| Crystal | Symmetry | Case | Method | Remark | O 1s core-level shift relative to the same site in the perfect crystal [eV] | O 1s core-level binding energy shift relative to the average over O sites in the perfect crystal [eV] | Initial-state contribution to the O 1s core-level shift relative to the same site in the perfect crystal [eV] | Final-state relaxation contribution to the O 1s BE shift from the perfect-lattice value at the same site [eV] |
|---|---|---|---|---|---|---|---|---|
| ZnGaInO4 | P2/m, No. 10 | nearest-neighbor Al_Ga–Li_Zn pair, Ga and Zn ordered in rows, charge -1, atom: O with 1 Ga at 1.85 Å, 1 Zn at 1.95 Å, 1 Al at 1.98 Å and 1 Li at 1.99 Å, 2.0 Å from the defect | r2SCAN ΔSCF | such values missed their lab check | -0.62 | -0.55 | -0.90 | 0.28 |